Computed values

| compound | space group | functional | result |
|---|---|---|---|
| Tl2Gd3Cu5S8 | Cm, No. 8 | r²SCAN | Cu 3d orbital occupancy per atom 9.7; VBM-referenced center of mass of the occupied Cu 3d partial DOS -2.12 eV; S 3p orbital occupancy per atom 4.8; VBM-referenced center of mass of the occupied S 3p partial DOS -3.48 eV |
| AgNb2S4 | P3m1, No. 156 | r²SCAN+rVV10 | Ag 4d orbital occupancy per atom 9.8; centre of gravity of the occupied Ag 4d states with respect to the Fermi energy -4.46 eV; Nb 4d orbital occupancy per atom 4.1; S 3p orbital occupancy per atom 4.5; centre of gravity of the occupied S 3p states with respect to the Fermi energy -3.66 eV |
| ordered TlSr0.5Ca0.5Br3 | R3, No. 146 | r²SCAN+rVV10 | Tl 6s orbital occupancy per atom 2.0; VBM-referenced center of mass of the occupied Tl 6s partial DOS -3.12 eV; Tl 6p orbital occupancy per atom 0.8; Br 4p orbital occupancy per atom 5.6; VBM-referenced center of mass of the occupied Br 4p partial DOS -1.31 eV |
| Sc3CBi | Pm-3m, No. 221 | r²SCAN | Sc 3d orbital occupancy per atom 1.9; centre of gravity of the occupied Sc 3d states with respect to the Fermi energy -2.52 eV; C 2p orbital occupancy per atom 3.5; centre of gravity of the occupied C 2p states with respect to the Fermi energy -3.13 eV; Bi 6s orbital occupancy per atom 1.6; centre of gravity of the occupied Bi 6s states with respect to the Fermi energy -12.21 eV |
| pyrochlore Mn2In2O7 | - | r²SCAN+U | O 2p orbital occupancy per atom 4.9; VBM-referenced center of mass of the occupied O 2p partial DOS -2.77 eV |
| Pt2CdGe | Pmmn, No. 59 | r²SCAN | Pt 5d orbital occupancy per atom 9.1; centre of gravity of the occupied Pt 5d states with respect to the Fermi energy -3.62 eV; Cd 4d orbital occupancy per atom 10; centre of gravity of the occupied Cd 4d states with respect to the Fermi energy -8.85 eV; Ge 4s orbital occupancy per atom 1.5; centre of gravity of the occupied Ge 4s states with respect to the Fermi energy -9.29 eV |
| Ac2NHTe | I-4m2, No. 119 | r²SCAN | Ac 6d orbital occupancy per atom 1.7; VBM-referenced center of mass of the occupied Ac 6d partial DOS -2.54 eV; Ac 5f orbital occupancy per atom 0.4; VBM-referenced center of mass of the occupied Ac 5f partial DOS -2.30 eV; N 2p orbital occupancy per atom 3.8; VBM-referenced center of mass of the occupied N 2p partial DOS -1.17 eV |
| CaMgAu6 | Pmm2, No. 25 | r²SCAN | Au 5d orbital occupancy per atom 9.8; centre of gravity of the occupied Au 5d states with respect to the Fermi energy -4.50 eV |
| W3Rh3Pt2 | Pmmm, No. 47 | r²SCAN | W 5d orbital occupancy per atom 4.9; centre of gravity of the occupied W 5d states with respect to the Fermi energy -3.46 eV; Rh 4d orbital occupancy per atom 8.2; centre of gravity of the occupied Rh 4d states with respect to the Fermi energy -3.40 eV; Pt 5d orbital occupancy per atom 8.8; centre of gravity of the occupied Pt 5d states with respect to the Fermi energy -4.64 eV |
| Ho2RhIn8 | P4/mmm, No. 123 | r²SCAN | Ho 5d orbital occupancy per atom 2.4; centre of gravity of the occupied Ho 5d states with respect to the Fermi energy -2.42 eV; Rh 4d orbital occupancy per atom 8.5; centre of gravity of the occupied Rh 4d states with respect to the Fermi energy -2.59 eV; In 5s orbital occupancy per atom 1.1; centre of gravity of the occupied In 5s states with respect to the Fermi energy -5.85 eV |
| Zr2NbIr9 | P4/mmm | r²SCAN | Zr 4d orbital occupancy per atom 3.1; centre of gravity of the occupied Zr 4d states with respect to the Fermi energy -3.28 eV; Nb 4d orbital occupancy per atom 4.1; centre of gravity of the occupied Nb 4d states with respect to the Fermi energy -3.54 eV; Ir 5d orbital occupancy per atom 7.9; centre of gravity of the occupied Ir 5d states with respect to the Fermi energy -3.17 eV |
| YNi4Ga | Cmmm, No. 65 | r²SCAN | Y 4d orbital occupancy per atom 2.2; centre of gravity of the occupied Y 4d states with respect to the Fermi energy -2.78 eV; Ni 3d orbital occupancy per atom 8.9; centre of gravity of the occupied Ni 3d states with respect to the Fermi energy -1.88 eV; Ga 4s orbital occupancy per atom 1.2; centre of gravity of the occupied Ga 4s states with respect to the Fermi energy -7.54 eV |